Si(001) under nitrided SiO2, Si dangling bond (backed by three Si, a model of the Pb1 centre) with added H near the interface, d_int = 0.6 Å (in Si, from interface #2) by hybrid DFT (HSE06) (remark: one site in one model; a lower structure may be missing; this method missed its lab check) -> hydrogen binding energy at εF = ε_VBM(Si), taking interstitial H at a depth of 8.6 Å in Si as the reference (positive when binding is favourable) 2.11 eV, Eb (relative to H_i at 8.6 Å depth in Si, EF = EV + Eg/2 of Si, positive if bound) 2.67 eV, binding energy with respect to the hydrogen interstitial 8.6 Å deep in the silicon (positive when bound) for a Fermi level at the silicon conduction band edge 2.32 eV